Simulation summary

We ran r²SCAN+rVV10 on the reaction CoCp2 → C10H9Co* + H* (by C-H scission; CoCp2 = bis(cyclopentadienyl)cobalt) at a full inhibitor layer of (dimethylamino)trimethylsilane (bound by SiMe3(NMe2) → SiC5H14N* + ½ H2; 1.9 per nm²) on clean Ru(0001) surface (in-plane cell area 1.57 nm²) (remark: an unconfirmed saddle; the inhibitors move aside, over an unknown barrier) and found that its net Bader charge of the reacting Ru atom at the TS is 0.05 e, its net Bader charge of the reacting C atom at the TS is -0.23 e and its net Bader charge of the reacting H atom at the TS is -0.01 e.